crystal & system & method & remark & result \\
\hline
pristine W(110) & band of the skeletal bend at C bonded to Mo and O (mixed with the skeletal bend at Mo bonded to five C and four W; 4 modes per cell) at the reacting site after the step Mo(CO)6 → Mo(CO)5* + CO*, cell area 1.1 nm² & r2SCAN+rVV10 & such values missed their lab check in r2SCAN+rVV10; the product may have lower forms & ν̃_harm of the band's lowest-wavenumber component 458 cm^-1; harmonic frequency ω of the band's highest-frequency mode 522 cm^-1 \\
β-Si$_3$N$_4$(0001) surface terminated with 6.0 NH$_2$ and 6.0 NH per nm² & band of the scissor of CH2 bonded to C and Ru (mixed with the antisymmetric deformation of CH3 bonded to C; 2 modes per cell) at the reacting site after the step Ru(dmbd)(CO)3 → Ru(dmbd)(CO)2* + CO (dmbd = 2,3-dimethylbutadiene), cell area 1.5 nm² & r2SCAN+rVV10 & such values missed their lab check in r2SCAN+rVV10; the product may have lower forms & ν̃_harm of the band's lowest-wavenumber component 1483 cm^-1; harmonic frequency ω of the band's highest-frequency mode 1501 cm^-1 \\
bare a-InGaZnO$_4$ (amorphous InGaZnO$_4$) surface & band of the antisymmetric C-H stretch of CH3 bonded to Al (4 modes per cell) at the reacting site before the step AlMe2* → AlMe* + Me* (earlier: AlMe3 monomer dissociates at its bond to Me), cell area 1.2 nm² & r2SCAN+rVV10 & such values missed their lab check in r2SCAN+rVV10; one small patch, and a learned potential made the glass & ν̃_harm of the band's lowest-wavenumber component 3028 cm^-1; harmonic frequency ω of the band's highest-frequency mode 3071 cm^-1; vibrational wavenumber (harmonic, probing field normal to the surface) 3065 cm^-1; infrared absorption wavenumber (harmonic approx., in-plane field) 3060 cm^-1 \\
pristine Ru(0001) & band of the antisymmetric deformation of CH3 bonded to three Ru (2 modes per cell) at the reacting site after the step OMe* → O* + CH3* (earlier: OMe is adsorbed alone), cell area 1.0 nm² & r2SCAN+rVV10 & such values missed their lab check in r2SCAN+rVV10; the product may have lower forms & ν̃_harm of the band's lowest-wavenumber component 1317 cm^-1; harmonic frequency ω of the band's highest-frequency mode 1323 cm^-1 \\
hydroxylated (101) face of α-cristobalite SiO$_2$ with 4.9 OH nm⁻² present as single silanols & band of the O-H stretch of weakly hydrogen-bonded OH bonded to Si (2 modes per cell) at the reacting site after the step O-H* + HfCl4 → O-HfCl3* + HCl, cell area 1.6 nm² & r2SCAN+rVV10 & such values missed their lab check in r2SCAN+rVV10; the product may have lower forms & ν̃_harm of the band's lowest-wavenumber component 3777 cm^-1; harmonic frequency ω of the band's highest-frequency mode 3783 cm^-1 \\
Mo(110)-(2×1)-O with O in threefold hollows at half-monolayer coverage & band of the umbrella of CH3 bonded to N (mixed with the antisymmetric deformation of CH3 bonded to N; 2 modes per cell) at the reacting site after the step SiMe3(NMe2) → SiMe3* + NMe2*, cell area 1.1 nm² & r2SCAN+rVV10 & such values missed their lab check in r2SCAN+rVV10; the product may have lower forms & ν̃_harm of the band's lowest-wavenumber component 1393 cm^-1; harmonic frequency ω of the band's highest-frequency mode 1410 cm^-1 \\
Si(110) surface with all other sites capped by H & band of the bend of SiH bonded to three Si (4 modes per cell) beside the reacting site before the step Ga(CH3)3(g) → Ga(CH3)2* + CH3* (at two bonded surface atoms (bare Si and bare Si)), cell area 1.3 nm² & r2SCAN+rVV10 & - & ν̃_harm of the band's lowest-wavenumber component 589 cm^-1; harmonic frequency ω of the band's highest-frequency mode 649 cm^-1 \\
clean InP(110) slab & band of the rock of CH3 bonded to Si (mixed with the antisymmetric Si-C stretch of CH3 bonded to Si; the 4th highest in wavenumber of 4 such; 2 modes per cell) at the reacting site after the step SiMe3(NMe2) → SiMe3* + NMe2*, cell area 1.5 nm² & r2SCAN+rVV10 & the product may have lower forms & ν̃_harm of the band's lowest-wavenumber component 683 cm^-1; harmonic frequency ω of the band's highest-frequency mode 709 cm^-1 \\